Simulation summary

LiZnAsO₄ in I-4; GGA-PBEsol; bulk modulus 57 GPa
BeCdZn₂Te₄ in R3m; MACE-MPA-0 (machine-learned potential); bulk modulus 47 GPa
NaCl-type magnesium telluride; r²SCAN; bulk modulus 51 GPa
PbGeSi₆ in Cm; MACE-MPA-0 (machine-learned potential); bulk modulus 72 GPa